MgHgSeS [R3m, #160] was studied in r²SCAN+rVV10 and r²SCAN, where its ν of the strongest IR band equals 318 cm⁻¹, its infrared intensity I_IR of the strongest IR-active phonon equals 504 km/mol, its sum of IR intensities equals 1227 km/mol and its highest polar LO phonon frequency equals 348 cm⁻¹.
AgCuCrF6 [C2/c, #15] was studied in r²SCAN+U and HSE06, where its ν of the strongest IR band equals 537 cm⁻¹, its infrared intensity I_IR of the strongest IR-active phonon equals 363 km/mol, its sum of IR intensities equals 2059 km/mol and its highest polar LO phonon frequency equals 619 cm⁻¹.
hafnium(IV) sulfide [P63/mmc, #194] was studied in r²SCAN+rVV10 and r²SCAN, where its ν of the strongest IR band equals 158 cm⁻¹, its infrared intensity I_IR of the strongest IR-active phonon equals 1744 km/mol, its sum of IR intensities equals 1800 km/mol and its highest polar LO phonon frequency equals 329 cm⁻¹.
iridium(V) fluoride [C2/c, #15] was studied in r²SCAN+rVV10 and HSE06, where its ν of the strongest IR band equals 534 cm⁻¹, its infrared intensity I_IR of the strongest IR-active phonon equals 346 km/mol, its sum of IR intensities equals 1114 km/mol and its highest polar LO phonon frequency equals 736 cm⁻¹.
Ag3CrO4F [P-43m, #215] was studied in r2SCAN, where its ν of the strongest IR band equals 865 cm⁻¹, its infrared intensity I_IR of the strongest IR-active phonon equals 3916 km/mol, its sum of IR intensities equals 4710 km/mol and its highest polar LO phonon frequency equals 919 cm⁻¹.
NiNbO4 [I41md, #109] was studied in r²SCAN+U and HSE06, where its ν of the strongest IR band equals 390 cm⁻¹, its infrared intensity I_IR of the strongest IR-active phonon equals 1898 km/mol, its sum of IR intensities equals 8234 km/mol and its highest polar LO phonon frequency equals 793 cm⁻¹.
SrCaS2 [P4/nmm] was studied in r²SCAN+rVV10 and r²SCAN, where its ν of the strongest IR band equals 183 cm⁻¹, its infrared intensity I_IR of the strongest IR-active phonon equals 651 km/mol, its sum of IR intensities equals 1587 km/mol and its highest polar LO phonon frequency equals 344 cm⁻¹.
TlP5 [Pmc21] was studied in r2SCAN, where its ν of the strongest IR band equals 80 cm⁻¹, its infrared intensity I_IR of the strongest IR-active phonon equals 69.9 km/mol, its sum of IR intensities equals 437 km/mol and its highest polar LO phonon frequency equals 488 cm⁻¹.